DFT results

crystal; space group; case; method; result
Ba2AlH7; C2/c; for T = 600 K; r²SCAN; "frequency below which heat is carried (50%) 40 cm-1; frequency below which heat is carried (90%) 82 cm-1"
Ba2SrFe2O6; I4/mmm; for T = 300 K; r2SCAN+U; "cubic forces at classical thermal displacements percent of harmonic 17; four phonon percent of heat carrying phonons scattering 4; tunnelling percent of conductivity 6"
6R-CaGe2; -; hole transport; HSE06 with spin–orbit coupling; "Seebeck coefficient at 600 K (doping 1e+18 per cm³) -63 μV/K; Seebeck coefficient at 600 K (doping 1e+19 per cm³) -63 μV/K; Seebeck coefficient at 600 K (doping 1e+20 per cm³) -53 μV/K"
PtSnS; Pca21; holes; HSE06 with spin–orbit coupling; "highest power factor over relaxation time (300 K) 21 ×10¹⁰ W/(m K² s); highest power factor over relaxation time (600 K) 50 ×10¹⁰ W/(m K² s); highest power factor over relaxation time (900 K) 70 ×10¹⁰ W/(m K² s)"